{"formula": "an extra Zn atom in amorphous Zn2SiO4", "case": "Fermi level at mid-gap", "xc": "PBEsol on r2SCAN geometries", "remark": "not checked against measurements; a learned potential made the glass", "lowest-energy charge state [e]": 2}
{"formula": "Ru(C₂H₅)F₄ on Al/Ru-terminated RuAl(110)", "xc": "optB88-vdW//rev-vdW-DF2", "remark": "the same calculation in rev-vdW-DF2 missed its lab check; some starts fell apart, so it may be short-lived", "formation energy (reference phases: Ru(s), CH₄(g), HF(g), H₂(g)) [eV]": -0.59}
{"formula": "dissociation of adsorbed AlH(CH₃)₂ into adsorbed Al(CH₃)₂ and H on Al/Ir-terminated IrAl(110) with 9.8 preadsorbed F atoms per nm²", "case": "slab cell with a surface area of 1.02 nm²", "xc": "r2SCAN+rVV10//rev-vdW-DF2", "remark": "the same calculation in rev-vdW-DF2 missed its lab check on clean surfaces' barriers; the layer has a lower arrangement that the search missed; the saddle has no imaginary mode on a rigid slab; the surface itself rearranges; the layer rearranges into a higher form than its reference, and a lower one may exist; the search may have missed a lower arrangement of the layer; may include a further rebuilding of the surface", "transition-state energy referenced to the vapor-phase reactant [eV]": -4.32}
{"formula": "gaseous Pt(OAc)", "case": "name: (acetato)platinum", "xc": "G0W0@ωB97X-D3(BJ)//ωB97X-D3(BJ)", "remark": "not checked against measurements", "electron binding energy of occupied level 13, numbered downward from the highest with degenerate levels taken together [eV]": 14.0, "electron binding energy of occupied level 14, numbered downward from the highest with degenerate levels taken together [eV]": 14.5, "electron binding energy of occupied level 15, numbered downward from the highest with degenerate levels taken together [eV]": 16.0, "electron binding energy of occupied level 16, numbered downward from the highest with degenerate levels taken together [eV]": 16.2, "electron binding energy of occupied level 17, numbered downward from the highest with degenerate levels taken together [eV]": 16.5, "electron binding energy of occupied level 18, numbered downward from the highest with degenerate levels taken together [eV]": 18.3}